Calculated properties

PBEsol (partly with r²SCAN force constants) + T-matrix and Boltzmann transport run on cubic BAs in F-43m, no. 216, F_As defect, charge +1, 1 unpaired electron, F relaxed off the site, no free-carrier scattering, 1e20 defects/cm³ (remark: the same calculation in r2SCAN missed its lab check on dopants that give free carriers; leaves out scattering by the defect's spin or reorientation; from a small supercell, whose images affect the defect strongly) finished: mean phonon-defect scattering rate τ⁻¹ at 1.5 THz from the mass perturbation VM alone = 0.13 ns⁻¹, mean phonon-defect scattering rate τ⁻¹ at 2 THz from the mass perturbation VM alone = 0.40 ns⁻¹, mean phonon-defect scattering rate τ⁻¹ at 3 THz from the mass perturbation VM alone = 2.0 ns⁻¹, mean phonon-defect scattering rate τ⁻¹ at 4 THz from the mass perturbation VM alone = 7.8 ns⁻¹, mean phonon-defect scattering rate τ⁻¹ at 6 THz from the mass perturbation VM alone = 46 ns⁻¹, mean phonon-defect scattering rate τ⁻¹ at 8 THz from the mass perturbation VM alone = 51 ns⁻¹
PBEsol (partly with r²SCAN force constants) + T-matrix and Boltzmann transport run on bixbyite In2O3, Sn_In defect, S6-symmetric In site, charge +1, no free-carrier scattering, 1e20 defects/cm³ (remark: the same calculation in r2SCAN missed its lab check on dopants that give free carriers) finished: mean phonon-defect scattering rate τ⁻¹ at 0.5 THz from the mass perturbation VM alone = 2e-05 ns⁻¹, mean phonon-defect scattering rate τ⁻¹ at 1 THz from the mass perturbation VM alone = 0.00033 ns⁻¹, mean phonon-defect scattering rate τ⁻¹ at 1.5 THz from the mass perturbation VM alone = 0.0019 ns⁻¹, mean phonon-defect scattering rate τ⁻¹ at 2 THz from the mass perturbation VM alone = 0.0079 ns⁻¹, mean phonon-defect scattering rate τ⁻¹ at 3 THz from the mass perturbation VM alone = 0.16 ns⁻¹, mean phonon-defect scattering rate τ⁻¹ at 4 THz from the mass perturbation VM alone = 0.13 ns⁻¹
r²SCAN + T-matrix and Boltzmann transport run on zinc blende GaAs in F-43m, no. 216, Te_As defect, charge +1, no free-carrier scattering, 1e20 defects/cm³ (remark: this method missed its lab check on dopants that give free carriers) finished: mean phonon-defect scattering rate τ⁻¹ at 0.5 THz from the mass perturbation VM alone = 0.0064 ns⁻¹, mean phonon-defect scattering rate τ⁻¹ at 1 THz from the mass perturbation VM alone = 0.13 ns⁻¹, mean phonon-defect scattering rate τ⁻¹ at 1.5 THz from the mass perturbation VM alone = 1.3 ns⁻¹, mean phonon-defect scattering rate τ⁻¹ at 2 THz from the mass perturbation VM alone = 10 ns⁻¹, mean phonon-defect scattering rate τ⁻¹ at 3 THz from the mass perturbation VM alone = 6.3 ns⁻¹, mean phonon-defect scattering rate τ⁻¹ at 4 THz from the mass perturbation VM alone = 3.5 ns⁻¹
r²SCAN + T-matrix and Boltzmann transport run on 4H-SiC in P63mc, Co on Si's site, 4H polytype, hexagonal (h) Si site, charge -2, 3 unpaired electrons, no free-carrier scattering, 1e20 defects/cm³ (remark: this method missed its lab check on dopants that give free carriers; leaves out scattering by the defect's spin or reorientation) finished: mean phonon-defect scattering rate τ⁻¹ at 2 THz from the mass perturbation VM alone = 0.094 ns⁻¹, mean phonon-defect scattering rate τ⁻¹ at 3 THz from the mass perturbation VM alone = 0.56 ns⁻¹, mean phonon-defect scattering rate τ⁻¹ at 4 THz from the mass perturbation VM alone = 2.3 ns⁻¹, mean phonon-defect scattering rate τ⁻¹ at 6 THz from the mass perturbation VM alone = 30 ns⁻¹, mean phonon-defect scattering rate τ⁻¹ at 8 THz from the mass perturbation VM alone = 120 ns⁻¹, mean phonon-defect scattering rate τ⁻¹ at 12 THz from the mass perturbation VM alone = 49 ns⁻¹
PBEsol (partly with r²SCAN force constants) + T-matrix and Boltzmann transport run on zinc blende InP, As_In defect, charge +2, no free-carrier scattering, 1e20 defects/cm³ (remark: the same calculation in r2SCAN missed its lab check on dopants that give free carriers) finished: mean phonon-defect scattering rate τ⁻¹ at 0.5 THz from the mass perturbation VM alone = 0.0072 ns⁻¹, mean phonon-defect scattering rate τ⁻¹ at 1 THz from the mass perturbation VM alone = 0.16 ns⁻¹, mean phonon-defect scattering rate τ⁻¹ at 1.5 THz from the mass perturbation VM alone = 1.7 ns⁻¹, mean phonon-defect scattering rate τ⁻¹ at 2 THz from the mass perturbation VM alone = 13 ns⁻¹, mean phonon-defect scattering rate τ⁻¹ at 3 THz from the mass perturbation VM alone = 11 ns⁻¹
PBEsol (partly with r²SCAN force constants) + T-matrix and Boltzmann transport run on zinc blende GaP, Sb_Ga defect, charge +2, no free-carrier scattering, 1e20 defects/cm³ (remark: the same calculation in r2SCAN missed its lab check on dopants that give free carriers) finished: mean phonon-defect scattering rate τ⁻¹ at 0.5 THz from the mass perturbation VM alone = 0.0064 ns⁻¹, mean phonon-defect scattering rate τ⁻¹ at 1 THz from the mass perturbation VM alone = 0.13 ns⁻¹, mean phonon-defect scattering rate τ⁻¹ at 1.5 THz from the mass perturbation VM alone = 1.2 ns⁻¹, mean phonon-defect scattering rate τ⁻¹ at 2 THz from the mass perturbation VM alone = 12 ns⁻¹, mean phonon-defect scattering rate τ⁻¹ at 3 THz from the mass perturbation VM alone = 22 ns⁻¹
HSE06 (partly with r²SCAN force constants) + T-matrix and Boltzmann transport run on monoclinic ZrO2 in P21/c, Ga on Zr's site, charge -1, no free-carrier scattering, 1e20 defects/cm³ (remark: the same calculation in r2SCAN missed its lab check on dopants that give free carriers; the host's anharmonic force constants fit less well than usual) finished: mean phonon-defect scattering rate τ⁻¹ at 1.5 THz from the mass perturbation VM alone = 0.027 ns⁻¹, mean phonon-defect scattering rate τ⁻¹ at 2 THz from the mass perturbation VM alone = 0.087 ns⁻¹, mean phonon-defect scattering rate τ⁻¹ at 3 THz from the mass perturbation VM alone = 0.60 ns⁻¹, mean phonon-defect scattering rate τ⁻¹ at 4 THz from the mass perturbation VM alone = 2.3 ns⁻¹, mean phonon-defect scattering rate τ⁻¹ at 6 THz from the mass perturbation VM alone = 8.0 ns⁻¹, mean phonon-defect scattering rate τ⁻¹ at 8 THz from the mass perturbation VM alone = 7.9 ns⁻¹
HSE06 (partly with r²SCAN force constants) + T-matrix and Boltzmann transport run on α-Ga2O3, Fe_Ga defect, neutral, 5 unpaired electrons, 1e20 defects/cm³ (remark: the same calculation in r2SCAN missed its lab check; leaves out scattering by the defect's spin or reorientation) finished: mean phonon-defect scattering rate τ⁻¹ at 1.5 THz from the mass perturbation VM alone = 0.010 ns⁻¹, mean phonon-defect scattering rate τ⁻¹ at 2 THz from the mass perturbation VM alone = 0.035 ns⁻¹, mean phonon-defect scattering rate τ⁻¹ at 3 THz from the mass perturbation VM alone = 0.24 ns⁻¹, mean phonon-defect scattering rate τ⁻¹ at 4 THz from the mass perturbation VM alone = 1.5 ns⁻¹, mean phonon-defect scattering rate τ⁻¹ at 6 THz from the mass perturbation VM alone = 4.2 ns⁻¹, mean phonon-defect scattering rate τ⁻¹ at 8 THz from the mass perturbation VM alone = 6.0 ns⁻¹
r²SCAN + T-matrix and Boltzmann transport run on zinc blende BP, Be_B defect, charge -1, no free-carrier scattering, 1e20 defects/cm³ (remark: this method missed its lab check on dopants that give free carriers) finished: mean phonon-defect scattering rate τ⁻¹ at 1.5 THz from the mass perturbation VM alone = 0.00011 ns⁻¹, mean phonon-defect scattering rate τ⁻¹ at 2 THz from the mass perturbation VM alone = 0.00037 ns⁻¹, mean phonon-defect scattering rate τ⁻¹ at 3 THz from the mass perturbation VM alone = 0.0019 ns⁻¹, mean phonon-defect scattering rate τ⁻¹ at 4 THz from the mass perturbation VM alone = 0.0064 ns⁻¹, mean phonon-defect scattering rate τ⁻¹ at 6 THz from the mass perturbation VM alone = 0.043 ns⁻¹, mean phonon-defect scattering rate τ⁻¹ at 8 THz from the mass perturbation VM alone = 0.19 ns⁻¹
PBEsol (partly with r²SCAN force constants) + T-matrix and Boltzmann transport run on ZnInGaO4 in R3m, no. 160, Ca_Zn defect, ordered model, neutral, 1e20 defects/cm³ (remark: the same calculation in r2SCAN missed its lab check; the real, disordered material conducts heat much less well) finished: mean phonon-defect scattering rate τ⁻¹ at 0.5 THz from the mass perturbation VM alone = 0.00083 ns⁻¹, mean phonon-defect scattering rate τ⁻¹ at 1 THz from the mass perturbation VM alone = 0.014 ns⁻¹, mean phonon-defect scattering rate τ⁻¹ at 1.5 THz from the mass perturbation VM alone = 0.073 ns⁻¹, mean phonon-defect scattering rate τ⁻¹ at 2 THz from the mass perturbation VM alone = 0.30 ns⁻¹, mean phonon-defect scattering rate τ⁻¹ at 3 THz from the mass perturbation VM alone = 4.5 ns⁻¹, mean phonon-defect scattering rate τ⁻¹ at 4 THz from the mass perturbation VM alone = 12 ns⁻¹
HSE06 (partly with r²SCAN force constants) + T-matrix and Boltzmann transport run on diamond-cubic Ge in Fd-3m, no. 227, Y_Ge defect, charge -1, Y relaxed off the site, no free-carrier scattering, 1e20 defects/cm³ (remark: the same calculation in r2SCAN missed its lab check on dopants that give free carriers; from a small supercell, whose images affect the defect strongly; rough, as an atom is too loosely held to be harmonic) finished: mean phonon-defect scattering rate τ⁻¹ at 0.5 THz from the mass perturbation VM alone = 0.00053 ns⁻¹, mean phonon-defect scattering rate τ⁻¹ at 1 THz from the mass perturbation VM alone = 0.0099 ns⁻¹, mean phonon-defect scattering rate τ⁻¹ at 1.5 THz from the mass perturbation VM alone = 0.074 ns⁻¹, mean phonon-defect scattering rate τ⁻¹ at 2 THz from the mass perturbation VM alone = 0.68 ns⁻¹, mean phonon-defect scattering rate τ⁻¹ at 3 THz from the mass perturbation VM alone = 1.5 ns⁻¹, mean phonon-defect scattering rate τ⁻¹ at 4 THz from the mass perturbation VM alone = 0.70 ns⁻¹
HSE06 (partly with r²SCAN force constants) + T-matrix and Boltzmann transport run on diamond cubic Si in Fd-3m, no. 227, Ru_Si defect, neutral, 1e20 defects/cm³ (remark: the same calculation in r2SCAN missed its lab check; from a small supercell, whose images affect the defect strongly) finished: mean phonon-defect scattering rate τ⁻¹ at 1 THz from the mass perturbation VM alone = 0.20 ns⁻¹, mean phonon-defect scattering rate τ⁻¹ at 1.5 THz from the mass perturbation VM alone = 1.3 ns⁻¹, mean phonon-defect scattering rate τ⁻¹ at 2 THz from the mass perturbation VM alone = 6.4 ns⁻¹, mean phonon-defect scattering rate τ⁻¹ at 3 THz from the mass perturbation VM alone = 190 ns⁻¹, mean phonon-defect scattering rate τ⁻¹ at 4 THz from the mass perturbation VM alone = 93 ns⁻¹, mean phonon-defect scattering rate τ⁻¹ at 6 THz from the mass perturbation VM alone = 54 ns⁻¹
HSE06 (partly with r²SCAN force constants) + T-matrix and Boltzmann transport run on m-HfO2, In_Hf defect, charge -1, no free-carrier scattering, 1e20 defects/cm³ (remark: the same calculation in r2SCAN missed its lab check on dopants that give free carriers; the host's anharmonic force constants fit less well than usual) finished: mean phonon-defect scattering rate τ⁻¹ at 1.5 THz from the mass perturbation VM alone = 0.15 ns⁻¹, mean phonon-defect scattering rate τ⁻¹ at 2 THz from the mass perturbation VM alone = 0.51 ns⁻¹, mean phonon-defect scattering rate τ⁻¹ at 3 THz from the mass perturbation VM alone = 3.9 ns⁻¹, mean phonon-defect scattering rate τ⁻¹ at 4 THz from the mass perturbation VM alone = 16 ns⁻¹, mean phonon-defect scattering rate τ⁻¹ at 6 THz from the mass perturbation VM alone = 25 ns⁻¹, mean phonon-defect scattering rate τ⁻¹ at 8 THz from the mass perturbation VM alone = 39 ns⁻¹
HSE06 (partly with r²SCAN force constants) + T-matrix and Boltzmann transport run on α-Al2O3 in R-3c, Mo on Al's site, neutral, 3 unpaired electrons, 1e20 defects/cm³ (remark: the same calculation in r2SCAN missed its lab check; leaves out scattering by the defect's spin or reorientation) finished: mean phonon-defect scattering rate τ⁻¹ at 2 THz from the mass perturbation VM alone = 0.61 ns⁻¹, mean phonon-defect scattering rate τ⁻¹ at 3 THz from the mass perturbation VM alone = 4.7 ns⁻¹, mean phonon-defect scattering rate τ⁻¹ at 4 THz from the mass perturbation VM alone = 32 ns⁻¹, mean phonon-defect scattering rate τ⁻¹ at 6 THz from the mass perturbation VM alone = 190 ns⁻¹, mean phonon-defect scattering rate τ⁻¹ at 8 THz from the mass perturbation VM alone = 80 ns⁻¹, mean phonon-defect scattering rate τ⁻¹ at 12 THz from the mass perturbation VM alone = 41 ns⁻¹
r²SCAN + T-matrix and Boltzmann transport run on rutile SnO2 in P4_2/mnm, no. 136, Mg_Sn defect, charge -2, no free-carrier scattering, 1e20 defects/cm³ (remark: this method missed its lab check on dopants that give free carriers) finished: mean phonon-defect scattering rate τ⁻¹ at 1.5 THz from the mass perturbation VM alone = 0.45 ns⁻¹, mean phonon-defect scattering rate τ⁻¹ at 2 THz from the mass perturbation VM alone = 1.4 ns⁻¹, mean phonon-defect scattering rate τ⁻¹ at 3 THz from the mass perturbation VM alone = 7.8 ns⁻¹, mean phonon-defect scattering rate τ⁻¹ at 4 THz from the mass perturbation VM alone = 28 ns⁻¹, mean phonon-defect scattering rate τ⁻¹ at 6 THz from the mass perturbation VM alone = 60 ns⁻¹, mean phonon-defect scattering rate τ⁻¹ at 8 THz from the mass perturbation VM alone = 39 ns⁻¹
PBEsol (partly with r²SCAN force constants) + T-matrix and Boltzmann transport run on cubic diamond (C), Al_C defect, charge +1, 2 unpaired electrons, no free-carrier scattering, 1e20 defects/cm³ (remark: the same calculation in r2SCAN missed its lab check on dopants that give free carriers; leaves out scattering by the defect's spin or reorientation; rough, as its spin state depends on the k-points) finished: mean phonon-defect scattering rate τ⁻¹ at 4 THz from the mass perturbation VM alone = 0.075 ns⁻¹, mean phonon-defect scattering rate τ⁻¹ at 6 THz from the mass perturbation VM alone = 0.44 ns⁻¹, mean phonon-defect scattering rate τ⁻¹ at 8 THz from the mass perturbation VM alone = 1.8 ns⁻¹, mean phonon-defect scattering rate τ⁻¹ at 12 THz from the mass perturbation VM alone = 21 ns⁻¹, mean phonon-defect scattering rate τ⁻¹ at 16 THz from the mass perturbation VM alone = 90 ns⁻¹, mean phonon-defect scattering rate τ⁻¹ at 24 THz from the mass perturbation VM alone = 53 ns⁻¹